Calculated properties

trigonal strontium magnesium zinc nitride (Sr4Mg3Zn5N8) [P3m1, no. 156] was studied in r2SCANh, where its net spin moment equals 0.00 Bohr magnetons per atom. HgAl2GeAs4 [I-42m] was studied in r2SCAN+rVV10, where its volume equals 23.7 A^3/atom. A (011) slab of orthorhombic cesium aluminum oxide (Cs8AlO4) [Ibam, no. 72] was studied in r2SCAN meta-GGA, where its WF equals 1.58 eV. Within HSE06+D3, BaCu2O4 [Fmmm] is found to have a calculated band-gap energy of 2.70 eV. triclinic RuN3F2 [P-1, no. 2] was studied in r2SCAN+rVV10, where its highest Γ-point phonon frequency without LO–TO splitting equals 2253 cm⁻¹, its Raman scattering efficiency of the strongest peak in the 120–400 cm⁻¹ range equals 217.7 10⁻⁹ per cm and steradian, its area of the most intense Raman band in the 120–400 cm⁻¹ range as a percentage of the full-spectrum area equals 8 % and its differential Raman cross-section per unit volume summed over all non-LO lines between 120 and 400 cm⁻¹ equals 485.8 10⁻⁹ per cm and steradian. Within r2SCAN meta-GGA, hexagonal LiSrPO4 [P6_3, no. 173] is found to have a net spin moment of 0.00 Bohr magnetons per atom. Within r2SCAN meta-GGA, a (131) slab of orthorhombic Pt5Ga3 intermetallic [Cmmm, no. 65] is found to have a surface energy per unit area of 1.39 J/m2. PaRhSn [F-43m] was studied in r2SCAN meta-GGA, where its density ρ equals 10.64 g cm⁻³ and its cohesive energy equals 5.76 eV per atom. Within HSE06 hybrid DFT, GaGe6As [I-42m] is found to have a calculated band-gap energy of 0.58 eV. orthorhombic perovskite SrPbO3 was studied in r2SCAN meta-GGA (remark: without LO-TO splitting), where its highest-frequency Γ mode without LO–TO splitting equals 593 cm⁻¹. Within r2SCAN meta-GGA, hexagonal MgAu2Ga intermetallic [P6_3/mmc, no. 194] is found to have a density ρ of 11.20 g cm⁻³, a ΔE vs. competing phases of -21 meV/atom, a cohesive energy of 3.29 eV per atom and a total DOS at the Fermi energy of 0.21 per eV per atom. hexagonal zirconium selenide (ZrSe) [P6_3/mmc, no. 194] was studied in r2SCAN meta-GGA, where its density ρ equals 6.94 g cm⁻³, its ΔE vs. competing phases equals 252 meV/atom, its cohesive energy equals 5.41 eV per atom and its total DOS at the Fermi energy equals 0.30 per eV per atom. Within perturbation theory (r2SCAN), triclinic BaLaThCu3Sb4 [P1, no. 1] is found to have a high-frequency dielectric constant used as input to AMSET of 22.1. Within HSE06 hybrid DFT, CuAu-ordered GaAlN2 is found to have a formation enthalpy of -1.02 eV per atom. triclinic ReTcSe2S2 [P-1, no. 2] was studied in vdW-DF-cx, where its net spin moment equals 0.00 Bohr magnetons per atom. Within r2SCAN+rVV10, tetragonal magnesium indium antimonide (MgInSb) [P4/nmm, no. 129] is found to have a formation enthalpy of -0.21 eV per atom.